{"formula": "monoclinic ScNaAs2O7", "sg": "C2, #5", "xc": "r2SCAN+D3(BJ)", "remark": "doubtful: it includes the strain energy of another functional's geometry", "energy of formation [eV per atom]": -2.15}
{"formula": "hexagonal ZnLuLi", "sg": "P-62m, #189", "xc": "r2SCAN", "energy of formation [eV per atom]": -0.17}